indium gallium zinc oxide [No. 160], K on the In site, orientationally averaged, ordered configuration, 1×10²⁰ cm⁻³ defects in the -2 charge state, without scattering by free carriers / HSE06 (partly with r2SCAN force constants) + T-matrix and Boltzmann transport (remark: the same calculation in r2SCAN missed its lab check on dopants that give free carriers; the defect's scattering is probably a little low; the real, disordered material conducts heat much less well) / κ_lat at 300 K with boundary scattering (L = 20 nm): 5.34 W/(m K) / κ_lat at 300 K with boundary scattering (L = 100 nm): 9.29 W/(m K) / κ_lat at 300 K with boundary scattering (L = 1000 nm): 15.2 W/(m K)